## amorphous Ga-Zn oxide (Ga:Zn = 1:2), Ga atom (bonded to 4 O; 2.53 Å from the defect) at interstitial H (charge -1; as a hydroxyl; nearest metals Ga at 2.4 Å, Ga at 2.5 Å, Zn at 2.8 Å, Ga at 2.8 Å and Zn at 3.3 Å)
r2SCAN results
remark: not checked against measurements; a learned potential made the glass; it may ionize in a larger cell; metals trap two of the electrons, and in HSE06 such forms are almost never as stable as charge +1; includes a lasting rearrangement of the glass; without the cell's charged background, about 0.2 eV higher per unit of positive charge; with the core hole its sign may differ
initial-state Ga 1s binding-energy shift (relative to its element's mean in the defect-free film): 0.05 eV
initial-state Ga 1s binding-energy shift (relative to the same atom without the defect): 0.05 eV

## non-crystalline In–Ga–Zn oxide with [In]:[Ga]:[Zn] = 1:3:2, Ga atom (with a share of the trapped electrons; neighbours O at 1.84, 1.89 and 1.90 Å; nearest metal Ga at 2.50 Å; 1.58 Å from the defect) at an O vacancy with one H 2.2 Å away (charge -1; as H on metal; the missing O was bonded to 3 Ga; the metals nearest to the vacant site are Ga at 1.6 Å, Ga at 1.6 Å, Ga at 2.5 Å, Ga at 3.2 Å and Ga at 3.3 Å)
r2SCAN results
remark: not checked against measurements; a learned potential made the glass; metals trap two of the electrons, and in HSE06 such forms are almost never as stable as charge +1; without the cell's charged background, about 0.2 eV higher per unit of positive charge; with the core hole its sign may differ
initial-state Ga 1s binding-energy shift (relative to its element's mean in the defect-free film): -0.01 eV
initial-state Ga 1s binding-energy shift (relative to the same atom without the defect): 0.01 eV

## non-crystalline In-Ga oxide of metal composition In:Ga = 1:5, Ga atom (bonded to 5 O; 3.46 Å from the defect) at interstitial H (charge -1; as a hydroxyl; nearest metals Ga at 2.3 Å, Ga at 2.7 Å, Ga at 2.7 Å, Ga at 2.7 Å and In at 2.8 Å)
r2SCAN results
remark: not checked against measurements; a learned potential made the glass; metals trap two of the electrons, and in HSE06 such forms are almost never as stable as charge +1; includes a lasting rearrangement of the glass; without the cell's charged background, about 0.2 eV higher per unit of positive charge; with the core hole its sign may differ
initial-state Ga 1s binding-energy shift (relative to its element's mean in the defect-free film): -0.12 eV
initial-state Ga 1s binding-energy shift (relative to the same atom without the defect): -0.06 eV

## amorphous In-Ga oxide (In:Ga = 2:1), Ga atom (with a share of the trapped electrons; neighbours O at 1.90, 1.97 and 2.02 Å; nearest metal In at 3.17 Å; 1.74 Å from the defect) at an O vacancy (charge 0; the missing O was bonded to 1 In and 2 Ga; nearest metals Ga at 1.7 Å, Ga at 2.0 Å, In at 2.4 Å, In at 2.9 Å and Ga at 3.7 Å)
r2SCAN results
remark: not checked against measurements; a learned potential made the glass; it may ionize in a larger cell; with the core hole its sign may differ
initial-state Ga 1s binding-energy shift (relative to its element's mean in the defect-free film): 0.12 eV
initial-state Ga 1s binding-energy shift (relative to the same atom without the defect): -0.06 eV

## non-crystalline Ga-Zn oxide of metal composition Ga:Zn = 5:1, Ga atom (bonded to 3 O and 1 H; to 4 O without the defect; 1.74 Å from the defect) at an O vacancy holding one H (charge +1; as H on metal; the missing O was bonded to 2 Ga and 1 Zn; nearest metals Ga at 2.0 Å, Ga at 2.0 Å, Zn at 2.6 Å, Ga at 3.1 Å and Ga at 3.3 Å)
r2SCAN results
remark: not checked against measurements; a learned potential made the glass; without the cell's charged background, about 0.2 eV higher per unit of positive charge; with the core hole its sign may differ
initial-state Ga 1s binding-energy shift (relative to its element's mean in the defect-free film): 0.86 eV
initial-state Ga 1s binding-energy shift (relative to the same atom without the defect): 0.72 eV

## non-crystalline In–Ga–Zn oxide with [In]:[Ga]:[Zn] = 5:1:3, Ga atom (bonded to 4 O; 2.89 Å from the defect) at an O vacancy with one H 2.4 Å away (charge -1; as H on metal; the missing O was bonded to 2 In, 1 Ga and 1 Zn; the metals nearest to the vacant site are In at 1.5 Å, In at 1.8 Å, Zn at 2.6 Å, Ga at 2.9 Å and Zn at 3.7 Å)
r2SCAN results
remark: not checked against measurements; a learned potential made the glass; it may ionize in a larger cell; metals trap two of the electrons, and in HSE06 such forms are almost never as stable as charge +1; without the cell's charged background, about 0.2 eV higher per unit of positive charge; with the core hole its sign may differ
initial-state Ga 1s binding-energy shift (relative to its element's mean in the defect-free film): 0.10 eV
initial-state Ga 1s binding-energy shift (relative to the same atom without the defect): 0.00 eV

## non-crystalline In–Ga–Zn oxide with [In]:[Ga]:[Zn] = 2:3:1, Ga atom (bonded to 4 O; 3.85 Å from the defect) at an O vacancy with one H 2.5 Å away (charge -1; as H on metal; the missing O was bonded to 2 Ga and 1 Zn; the metals nearest to the vacant site are Ga at 1.4 Å, Zn at 1.6 Å, Ga at 2.9 Å, Ga at 3.4 Å and Zn at 3.4 Å)
r2SCAN results
remark: not checked against measurements; a learned potential made the glass; metals trap two of the electrons, and in HSE06 such forms are almost never as stable as charge +1; without the cell's charged background, about 0.2 eV higher per unit of positive charge; with the core hole its sign may differ
initial-state Ga 1s binding-energy shift (relative to its element's mean in the defect-free film): 0.23 eV
initial-state Ga 1s binding-energy shift (relative to the same atom without the defect): 0.06 eV

## non-crystalline In–Ga–Zn oxide with [In]:[Ga]:[Zn] = 3:2:1, Ga atom (neighbours O at 1.88, 1.91, 1.91 and 2.00 Å; H at 1.69 Å; nearest metal Zn at 2.91 Å; 1.69 Å from the defect) at interstitial H (charge -1; as H on metal; nearest metals Ga at 1.7 Å, In at 2.1 Å, In at 2.1 Å, In at 2.9 Å and Ga at 3.2 Å)
r2SCAN results
remark: not checked against measurements; a learned potential made the glass; usually not the lowest form at this charge; without the cell's charged background, about 0.2 eV higher per unit of positive charge; with the core hole its sign may differ
initial-state Ga 1s binding-energy shift (relative to its element's mean in the defect-free film): 0.05 eV
initial-state Ga 1s binding-energy shift (relative to the same atom without the defect): -0.10 eV

## non-crystalline In-Ga oxide of metal composition In:Ga = 3:1, Ga atom (bonded to 4 O; 3.43 Å from the defect) at an O vacancy (charge +2; the missing O was bonded to 2 In and 2 Ga; nearest metals Ga at 2.3 Å, In at 2.3 Å, Ga at 2.4 Å, In at 2.6 Å and Ga at 3.4 Å)
r2SCAN results
remark: not checked against measurements; a learned potential made the glass; includes a lasting rearrangement of the glass; without the cell's charged background, about 0.2 eV higher per unit of positive charge; with the core hole its sign may differ
initial-state Ga 1s binding-energy shift (relative to its element's mean in the defect-free film): 0.33 eV
initial-state Ga 1s binding-energy shift (relative to the same atom without the defect): 0.07 eV

## amorphous Ga2O3 (a-Ga2O3), Ga atom (bonded to 4 O; 3.40 Å from the defect) at interstitial H (charge -1; as a hydroxyl; nearest metals Ga at 2.5 Å, Ga at 2.6 Å, Ga at 2.9 Å, Ga at 3.2 Å and Ga at 3.2 Å)
r2SCAN results
remark: not checked against measurements; a learned potential made the glass; it may ionize in a larger cell; metals trap two of the electrons; without the cell's charged background, about 0.2 eV higher per unit of positive charge; with the core hole its sign may differ
initial-state Ga 1s binding-energy shift (relative to its element's mean in the defect-free film): 0.43 eV
initial-state Ga 1s binding-energy shift (relative to the same atom without the defect): -0.10 eV

## amorphous Ga-Zn oxide (Ga:Zn = 2:1), Ga atom (bonded to 4 O; 3.27 Å from the defect) at an O vacancy (charge +2; the missing O was bonded to 2 Ga and 1 Zn; nearest metals Zn at 2.4 Å, Ga at 2.5 Å, Ga at 2.8 Å, Ga at 2.9 Å and Zn at 3.3 Å)
r2SCAN results
remark: not checked against measurements; a learned potential made the glass; without the cell's charged background, about 0.2 eV higher per unit of positive charge; with the core hole its sign may differ
initial-state Ga 1s binding-energy shift (relative to its element's mean in the defect-free film): -0.55 eV
initial-state Ga 1s binding-energy shift (relative to the same atom without the defect): -0.37 eV

## non-crystalline In–Ga–Zn oxide with [In]:[Ga]:[Zn] = 1:4:1, Ga atom (neighbours O at 1.81, 1.83 and 1.91 Å; H at 1.58 Å; nearest metal Ga at 3.02 Å; 1.58 Å from the defect) at an O vacancy holding one H (charge -1; as H on metal; the missing O was bonded to 1 In, 2 Ga and 1 Zn; nearest metals Ga at 1.7 Å, Zn at 2.1 Å, In at 2.3 Å, Ga at 2.6 Å and Ga at 3.4 Å)
r2SCAN results
remark: not checked against measurements; a learned potential made the glass; metals trap two of the electrons, and in HSE06 such forms are almost never as stable as charge +1; includes a lasting rearrangement of the glass; without the cell's charged background, about 0.2 eV higher per unit of positive charge; with the core hole its sign may differ
initial-state Ga 1s binding-energy shift (relative to its element's mean in the defect-free film): 0.26 eV
initial-state Ga 1s binding-energy shift (relative to the same atom without the defect): 0.27 eV

## non-crystalline In-Ga oxide of metal composition In:Ga = 1:2, Ga atom (neighbours O at 1.88, 1.89, 1.93 and 2.16 Å; H at 1.61 Å; nearest metal In at 2.99 Å; 1.61 Å from the defect) at an O vacancy holding two H (charge 0; as two H on metals; the missing O was bonded to 3 Ga; nearest metals Ga at 1.9 Å, Ga at 2.3 Å, Ga at 2.7 Å, Ga at 3.0 Å and Ga at 3.3 Å)
r2SCAN results
remark: not checked against measurements; a learned potential made the glass; includes a lasting rearrangement of the glass; with the core hole its sign may differ
initial-state Ga 1s binding-energy shift (relative to its element's mean in the defect-free film): -0.13 eV
initial-state Ga 1s binding-energy shift (relative to the same atom without the defect): -0.23 eV

## non-crystalline In–Ga–Zn oxide with [In]:[Ga]:[Zn] = 1:3:6, Ga atom (bonded to 4 O; 3.95 Å from the defect) at interstitial H (charge -1; as a hydroxyl; nearest metals Zn at 2.4 Å, In at 2.6 Å, Ga at 2.6 Å, Ga at 2.6 Å and Zn at 2.7 Å)
r2SCAN results
remark: not checked against measurements; a learned potential made the glass; metals trap two of the electrons, and in HSE06 such forms are almost never as stable as charge +1; without the cell's charged background, about 0.2 eV higher per unit of positive charge; with the core hole its sign may differ
initial-state Ga 1s binding-energy shift (relative to its element's mean in the defect-free film): 0.06 eV
initial-state Ga 1s binding-energy shift (relative to the same atom without the defect): -0.22 eV

## non-crystalline In–Ga–Zn oxide with [In]:[Ga]:[Zn] = 2:1:2, Ga atom (bonded to 4 O; 3.34 Å from the defect) at an O vacancy holding one H (charge -1; as H on metal; the missing O was bonded to 3 In and 1 Ga; nearest metals Ga at 1.8 Å, In at 2.2 Å, In at 2.4 Å, In at 2.5 Å and Ga at 3.4 Å)
r2SCAN results
remark: not checked against measurements; a learned potential made the glass; it may ionize in a larger cell; metals trap two of the electrons, and in HSE06 such forms are almost never as stable as charge +1; without the cell's charged background, about 0.2 eV higher per unit of positive charge; with the core hole its sign may differ
initial-state Ga 1s binding-energy shift (relative to its element's mean in the defect-free film): 0.16 eV
initial-state Ga 1s binding-energy shift (relative to the same atom without the defect): 0.09 eV

## non-crystalline In–Ga–Zn oxide with [In]:[Ga]:[Zn] = 3:1:1, Ga atom (bonded to 4 O; 2.52 Å from the defect) at interstitial H (charge -1; as a hydroxyl; nearest metals Ga at 2.5 Å, In at 2.7 Å, Ga at 2.7 Å, In at 2.9 Å and Ga at 3.1 Å)
r2SCAN results
remark: not checked against measurements; a learned potential made the glass; it may ionize in a larger cell; metals trap two of the electrons, and in HSE06 such forms are almost never as stable as charge +1; includes a lasting rearrangement of the glass; without the cell's charged background, about 0.2 eV higher per unit of positive charge; with the core hole its sign may differ
initial-state Ga 1s binding-energy shift (relative to its element's mean in the defect-free film): -0.29 eV
initial-state Ga 1s binding-energy shift (relative to the same atom without the defect): -0.20 eV

## amorphous InGaZnO4 (a-InGaZnO4), Ga atom (bonded to 4 O; 3.49 Å from the defect) at an O vacancy (charge +2; the missing O was bonded to 1 In, 1 Ga and 2 Zn; nearest metals Zn at 2.2 Å, Zn at 2.4 Å, Ga at 2.5 Å, In at 2.6 Å and Ga at 3.5 Å)
r2SCAN results
remark: not checked against measurements; a learned potential made the glass; without the cell's charged background, about 0.2 eV higher per unit of positive charge; with the core hole its sign may differ
initial-state Ga 1s binding-energy shift (relative to its element's mean in the defect-free film): 0.24 eV
initial-state Ga 1s binding-energy shift (relative to the same atom without the defect): 0.07 eV

## non-crystalline In–Ga–Zn oxide with [In]:[Ga]:[Zn] = 1:2:1, Ga atom (bonded to 5 O; 2.51 Å from the defect) at interstitial H (charge +1; as a hydroxyl; nearest metals Zn at 2.4 Å, Ga at 2.5 Å, In at 2.7 Å, Zn at 2.8 Å and Zn at 2.9 Å)
r2SCAN results
remark: not checked against measurements; a learned potential made the glass; without the cell's charged background, about 0.2 eV higher per unit of positive charge; with the core hole its sign may differ
initial-state Ga 1s binding-energy shift (relative to its element's mean in the defect-free film): 0.52 eV
initial-state Ga 1s binding-energy shift (relative to the same atom without the defect): 0.30 eV

## non-crystalline In–Ga–Zn oxide with [In]:[Ga]:[Zn] = 2:1:1, Ga atom (bonded to 5 O; 2.42 Å from the defect) at an O vacancy (charge +2; the missing O was bonded to 2 In, 1 Ga and 1 Zn; nearest metals In at 2.1 Å, Ga at 2.4 Å, In at 2.7 Å, Zn at 2.7 Å and In at 3.5 Å)
r2SCAN results
remark: not checked against measurements; a learned potential made the glass; without the cell's charged background, about 0.2 eV higher per unit of positive charge; with the core hole its sign may differ
initial-state Ga 1s binding-energy shift (relative to its element's mean in the defect-free film): 0.38 eV
initial-state Ga 1s binding-energy shift (relative to the same atom without the defect): 0.23 eV

## non-crystalline In–Ga–Zn oxide with [In]:[Ga]:[Zn] = 3:1:2, Ga atom (bonded to 4 O; to 5 O without the defect; 2.14 Å from the defect) at an O vacancy (charge +2; the missing O was bonded to 2 In, 1 Ga and 1 Zn; nearest metals In at 2.0 Å, Ga at 2.1 Å, In at 2.6 Å, Zn at 2.8 Å and Zn at 3.2 Å)
r2SCAN results
remark: not checked against measurements; a learned potential made the glass; includes a lasting rearrangement of the glass; without the cell's charged background, about 0.2 eV higher per unit of positive charge; with the core hole its sign may differ
initial-state Ga 1s binding-energy shift (relative to its element's mean in the defect-free film): 0.14 eV
initial-state Ga 1s binding-energy shift (relative to the same atom without the defect): 0.43 eV